At the DFT (PBEsol) level, rhombohedral ScInTe$_{2}$ (R-3m, #166) shows a volume of 29.0 Å³ per atom. According to vdW-DF-C09, Cs3RbLi2Sb2 (Pm) (remark: doubtful: it includes the strain energy of another functional's geometry) has a formation energy of -0.62 eV per atom. According to DFT (PBEsol), a (010)-cut slab of Hf$_{2}$ZrIn$_{3}$ (thickness ≈ 13 Å, indexed as {110} in the underlying tetragonal cell, Sn substituted for the outermost In) has a mean distance to the nearest neighbour of 3.082 Å, a height between the outermost atoms of 11.22 Å and a distance from a replaced site to the nearest atom of the rest of the film of 3.100 Å. According to hybrid DFT (HSE06), Y replacing Pt in A15 Ti$_{3}$Pt (12.5% Y substitution) has a density of states within about 0.4 eV of the Fermi level of 0.730 states/eV per atom. According to hybrid DFT (HSE06), the (100) surface of HgZn4S3Se2 (Imm2) (3.9 Å film) has a surface energy of 0.27 J/m². At the DFT (r2SCAN) level, the (1 0 0) surface plane of orthorhombic ordered CdSe$_{0.4}$Te$_{0.6}$ (Imm2, #44) (d$_{slab}$ = 6.7 Å) shows a calculated band gap of 1.87 eV. In the lab, bulk CdSe0.4Te0.6 (alloy) shows a band gap of 1.32 eV (minimum of gap versus composition). According to DFT (PBEsol), a neutral Pt interstitial in Y4PtGa3 (P1) (32-atom cell, from the pure elements) has a formation energy of 0.05 eV. According to DFT (PBEsol), Ta replacing vanadium in cubic ZrV$_{4}$Mo (F-43m, #216) (substitution level 1/16) has a substitution energy of 0.32 eV. According to HSEsol, Hf4TiSSe9 (Cm) has a calculated smallest direct gap of 0.843 eV. According to DFT (PBEsol), the (1 1 0) surface plane of cubic NaTl$_{2}$AlF$_{6}$ (Fm-3m, #225) (d$_{slab}$ = 5.9 Å) has a surface energy of 0.34 J/m². According to DFT (r2SCAN), neutral interstitial Te in trigonal HgZn$_{5}$S$_{3}$Te$_{3}$ (P3m1, #156) (supercell of 36 atoms) has a calculated widest gap near the Fermi level of 0.704 eV and a calculated gap between filled and empty levels of 0.704 eV. At the DFT (r2SCAN) level, P replacing O (2-fold site) in alpha-V$_{2}$O$_{5}$ (10% P substitution) shows a net spin moment of the cell of 1 μB and a largest spin moment on one atom of 0.431 μB. According to PET-OMat-S (machine-learned potential), trigonal RhPt$_{4}$Pd$_{7}$ (P-3m1, #164) has a bulk modulus of 197 GPa. According to DFT (PBEsol), trigonal Nb$_{3}$CrAl$_{2}$C$_{2}$ (P3m1, #156) has a density of states within about 0.4 eV of the Fermi level of 0.481 states/eV per atom. At the hybrid DFT (HSE06) level, rhombohedral Tl$_{2}$MnGeCl$_{6}$ (R-3, #148) (remark: not the ground state) shows a calculated widest gap near the Fermi level of 3.065 eV, a calculated gap between filled and empty levels of 3.065 eV and a largest spin moment on one atom of 4.584 μB. At the DFT (LDA) level, In3Se4 (Fd-3m) shows a density of states within about 0.4 eV of the Fermi level of 0.307 states/eV per atom.